DFT results

Compound  System  Functional  Remark  Result
Ge-N bond-breaking reaction in wet etching of an oxidized germanium nitride surface (modeled as the cluster GeF3-NH2) by aqueous H3PO4  3 further explicit waters, etchant at 1 mol/L, an alternative to the lowest path found, associative path  PBE0-D3(BJ)/SMD//B3LYP-D4  this method missed its lab check; rough, as a constrained structure stands in for a saddle  free energy of activation ΔG_act (25 °C, max. rise from reactants or any prior minimum) 89.4 kJ/mol
wet-etch step in which H3PO4 in water breaks the Ta-O bond of the Ta2O5 cluster model TaO(OH)2-OTaO(OH)2  2 further explicit waters, etchant at 1 mol/L, a path on which the metal first binds the new group  ωB97M-V/C-PCM//B3LYP-D4  this method missed its lab check; a lower path may exist; the metal has fewer neighbors than in many solids, so may react far more easily than its film; the metal may hold too few waters; ωB97M-V's barriers on metals are below measured ones; forms with a further bridge, which can be much lower, were left out  free energy of activation ΔG_act (25 °C, max. rise from reactants or any prior minimum) 93.8 kJ/mol; log10(k_Eyring/s⁻¹) per bond at 25 °C with 1 mol/L etchant -3.6
scission by aqueous HF2⁻ of the Ge–N bond in a GeF3-NH2 cluster modeling the oxidized surface of germanium nitride  3 further explicit waters, etchant at 1 mol/L, an alternative to the lowest path found, associative path  ωB97M-V/C-PCM//B3LYP-D4  this method missed its lab check; rough, as a constrained structure stands in for a saddle  free energy of activation ΔG_act (25 °C, max. rise from reactants or any prior minimum) 85.3 kJ/mol
rupture of the Si-N bond of Si(NH2)2(OH)-NH2 (cluster model of silicon nitride) in aqueous solution by the anion HO2⁻ with its O-O bond kept  3 further explicit waters, etchant at 1 mol/L, an alternative to the lowest path found, associative path  ωB97M-V/SMD//B3LYP-D4  this method missed its lab check; ωB97M-V's Si-N barriers are far below those from measured etch rates  free energy of activation ΔG_act (25 °C, max. rise from reactants or any prior minimum) 39.0 kJ/mol
wet-etch step in which HBr in water breaks the Ga-N bond of the GaN cluster model GaCl2(H2O)-NH2  3 further explicit waters, etchant at 1 mol/L, its parts already together, a path on which the metal first binds the new group  ωB97M-V/C-PCM//B3LYP-D4  this method missed its lab check; the metal has fewer neighbors than in many solids, so may react far more easily than its film; the metal may hold too few waters; ωB97M-V's barriers on metals are below measured ones  free energy of activation ΔG_act (25 °C, max. rise from reactants or any prior minimum) 46.9 kJ/mol; base-10 logarithm of the per-bond Eyring rate in s⁻¹ at 25 °C and a pre-associated etchant concentration of 1 mol L⁻¹ 4.6
the aqueous cleavage of the Si-Si bond of Si(OH)3-Si(GeH3)3 (a cluster model of SiGe) by HF2⁻  3 further explicit waters, etchant at 1 mol/L, associative path  ωB97M-V/C-PCM//B3LYP-D4  this method missed its lab check  free energy of activation ΔG_act (25 °C, max. rise from reactants or any prior minimum) 51.7 kJ/mol; log10(k_Eyring/s⁻¹) per bond at 25 °C with 1 mol/L etchant 3.7
aqueous Si-P hydrolysis of the model cluster Si(OH)3-PH2 (representing phosphorus-doped Si)  3 further explicit waters, in pure water, associative path  ωB97M-V/C-PCM//B3LYP-D4  this method missed its lab check  free energy of activation ΔG_act (25 °C, max. rise from reactants or any prior minimum) 93.7 kJ/mol; log10 of the Eyring rate constant per bond (s⁻¹) in pure water at 25 °C -3.6
Ge–O bond cleavage in Ge(OH)3-OGe(OH)3 (a cluster model of GeO2) by OH⁻ in aqueous solution  2 further explicit waters, etchant at 1 mol/L, associative path  ωB97M-V/C-PCM//B3LYP-D4  this method missed its lab check  free energy of activation ΔG_act (25 °C, max. rise from reactants or any prior minimum) 33.3 kJ/mol; log10(k_Eyring/s⁻¹) per bond at 25 °C with 1 mol/L etchant 7.0
aqueous cleavage of the Si-O bond of Si(OH)3-OH by water (helped by acetic acid)  3 further explicit waters, etchant at 1 mol/L, associative path  ωB97M-V/SMD//B3LYP-D4  this method missed its lab check  free energy of activation ΔG_act (25 °C, max. rise from reactants or any prior minimum) 72.9 kJ/mol; log10(k_Eyring/s⁻¹) per bond at 25 °C with 1 mol/L etchant 0.0; base-10 logarithm of the second-order rate constant per bond in L/(mol·s) from the Eyring equation at 25 °C and infinite dilution 0.0
H2O2/HCl(aq) oxidation of the Si-H bond of Si(OH)-H at the edge of an H-passivated 10-Si-atom cage cut from bulk silicon, mimicking (100) silicon  3 further explicit waters, etchant at 1 mol/L, its parts already together, multistep oxidation  LC-ωPBE-D3(BJ)/SMD//B3LYP-D4  this method missed its lab check  free energy of activation ΔG_act (25 °C, max. rise from reactants or any prior minimum) 123.2 kJ/mol; base-10 logarithm of the per-bond Eyring rate in s⁻¹ at 25 °C and a pre-associated etchant concentration of 1 mol L⁻¹ -8.8
the aqueous cleavage of the Si-O bond of SiF3-OSi(OH)3 (a cluster model of SiO2) by acid hydrolysis with H3O⁺  no further explicit waters, etchant at 1 mol/L, associative path  PBE0-D3(BJ)/SMD//B3LYP-D4  this method missed its lab check; with so few waters the barrier may be far off  free energy of activation ΔG_act (25 °C, max. rise from reactants or any prior minimum) 111.0 kJ/mol; log10(k_Eyring/s⁻¹) per bond at 25 °C with 1 mol/L etchant -6.7
Si-N bond cleavage in SiF3-N(SiH3)2 (silicon nitride cluster model) by H2O2 in water, O-O bond of H2O2 retained  3 further explicit waters, etchant at 1 mol/L, an alternative to the lowest path found, associative path  ωB97M-V/SMD//B3LYP-D4  this method missed its lab check; ωB97M-V's Si-N barriers are far below those from measured etch rates  free energy of activation ΔG_act (25 °C, max. rise from reactants or any prior minimum) 55.0 kJ/mol
aqueous oxidation of the Si-H bond of Si(OH)-H on an edge of a ten-atom cage cut from silicon and capped with H, as on a (100) face (a cluster model of silicon) by peracetic acid with HF  3 further explicit waters, etchant at 1 mol/L, its parts already together, multistep oxidation  PBE0-D3(BJ)/SMD//B3LYP-D4  this method missed its lab check  free energy of activation ΔG_act (25 °C, max. rise from reactants or any prior minimum) 82.8 kJ/mol; base-10 logarithm of the per-bond Eyring rate in s⁻¹ at 25 °C and a pre-associated etchant concentration of 1 mol L⁻¹ -1.7
Mo–O bond cleavage in MoO2(OH)-OMoO2OH (a cluster model of MoO3) by OH⁻ in aqueous solution  3 further explicit waters, etchant at 1 mol/L, hydrolysis  PBE0-D3(BJ)/SMD//B3LYP-D4  this method missed its lab check; the metal has fewer neighbors than in many solids, so may react far more easily than its film; the metal may hold too few waters; ωB97M-V's barriers on metals are below measured ones; forms with a further bridge, which can be much lower, were left out  free energy of activation ΔG_act (25 °C, max. rise from reactants or any prior minimum) 16.6 kJ/mol; log10(k_Eyring/s⁻¹) per bond at 25 °C with 1 mol/L etchant 9.9
the aqueous oxidation of the Ge-Ge bond of Ge(OH)3-GeH3 (a cluster model of germanium) by H2O2 with HCl  3 further explicit waters, etchant at 1 mol/L, its parts already together, an alternative to the lowest path found, multistep oxidation  ωB97M-V/C-PCM//B3LYP-D4  this method missed its lab check; ωB97M-V's barriers for Ge and SiGe are far above those from measured etch rates  free energy of activation ΔG_act (25 °C, max. rise from reactants or any prior minimum) 101.9 kJ/mol
Sn–O bond cleavage in Sn(OH)-OSnOH (a cluster model of SnO) by H2O2 in aqueous solution with the reagent's O–O bond left intact  3 further explicit waters, etchant at 1 mol/L, an alternative to the lowest path found, direct path with no adduct  r2SCAN-D4/SMD//B3LYP-D4  this method missed its lab check; the metal has fewer neighbors than in many solids, so may react far more easily than its film; the metal may hold too few waters; ωB97M-V's barriers on metals are below measured ones; forms with a further bridge, which can be much lower, were left out  free energy of activation ΔG_act (25 °C, max. rise from reactants or any prior minimum) 39.3 kJ/mol
Si–O bond cleavage in the silicon oxynitride cluster model Si(OH)3-OSi(NH2)3 by HF2⁻ in aqueous solution  3 further explicit waters, etchant at 1 mol/L, associative path  ωB97M-V/C-PCM//B3LYP-D4  this method missed its lab check  free energy of activation ΔG_act (25 °C, max. rise from reactants or any prior minimum) 42.9 kJ/mol; log10(k_Eyring/s⁻¹) per bond at 25 °C with 1 mol/L etchant 5.3
the aqueous cleavage of the Si-O bond of Si(CH3)2(OH)-OSiH3 (a cluster model of a low-k organosilicate) by two HF  3 further explicit waters, etchant at 1 mol/L, its parts already together, an alternative to the lowest path found, direct path with no adduct  ωB97M-V/C-PCM//B3LYP-D4  this method missed its lab check  free energy of activation ΔG_act (25 °C, max. rise from reactants or any prior minimum) 84.8 kJ/mol
acidic hydrolysis of Si(OH)3-F with H3O⁺ in aqueous solution (Si–F bond scission)  2 further explicit waters, etchant at 1 mol/L, associative path  ωB97M-V/SMD//B3LYP-D4  this method missed its lab check; probably too high, as the hydronium must stay beside the bond  free energy of activation ΔG_act (25 °C, max. rise from reactants or any prior minimum) 87.7 kJ/mol; log10(k_Eyring/s⁻¹) per bond at 25 °C with 1 mol/L etchant -2.6; base-10 logarithm of the second-order rate constant per bond in L/(mol·s) from the Eyring equation at 25 °C and infinite dilution -2.6
Si-Si bond cleavage in Si(SiH3)2F-SiH3 (a cluster model of silicon) by NH2O⁻ in aqueous solution  3 further explicit waters, etchant at 1 mol/L, associative path  ωB97M-V/C-PCM//B3LYP-D4  this method missed its lab check; rough, as its top isn't a saddle  Gibbs free energy barrier at 25 °C (largest rise from the reactants or any preceding minimum, including off-path minima) 73.2 kJ/mol; log10(k_Eyring/s⁻¹) per bond at 25 °C with 1 mol/L etchant 0.0
wet-etch step in which H3PO4 in water breaks the Si-O bond of the SiO2 cluster model Si(OH)3-OSiH3  6 further explicit waters, etchant at 1 mol/L, an alternative to the lowest path found, associative path  r2SCAN-D4/SMD//B3LYP-D4  this method missed its lab check  free energy of activation ΔG_act (25 °C, max. rise from reactants or any prior minimum) 65.6 kJ/mol
the aqueous oxidation of the Ge-Ge bond of Ge(GeH3)(OH)F-GeH3 (a cluster model of germanium) by peracetic acid  3 further explicit waters, etchant at 1 mol/L, multistep oxidation  r2SCAN-D4/SMD//B3LYP-D4  this method missed its lab check; B3LYP-D4 and ωB97M-V disagree, so the saddle may be misplaced; ωB97M-V's barriers for Ge and SiGe are far above those from measured etch rates  free energy of activation ΔG_act (25 °C, max. rise from reactants or any prior minimum) 48.8 kJ/mol; log10(k_Eyring/s⁻¹) per bond at 25 °C with 1 mol/L etchant 4.2
Si–Ge bond cleavage in Si(GeH3)2(OH)-GeH3 (SiGe cluster model) by OH⁻ and N(CH3)4⁺ in aqueous solution  3 further explicit waters, etchant at 1 mol/L, its parts already together, associative path  LC-ωPBE-D3(BJ)/SMD//B3LYP-D4  this method missed its lab check; ωB97M-V's barriers for Ge and SiGe are far above those from measured etch rates  free energy of activation ΔG_act (25 °C, max. rise from reactants or any prior minimum) 60.9 kJ/mol; base-10 logarithm of the per-bond Eyring rate in s⁻¹ at 25 °C and a pre-associated etchant concentration of 1 mol L⁻¹ 2.1
Ge–O bond cleavage in GeH(SiH3)2-OH (a cluster model of SiGe) by H2O2 in aqueous solution with the reagent's O–O bond left intact  3 further explicit waters, etchant at 1 mol/L, an alternative to the lowest path found, associative path  ωB97M-V/SMD//B3LYP-D4  this method missed its lab check  free energy of activation ΔG_act (25 °C, max. rise from reactants or any prior minimum) 95.1 kJ/mol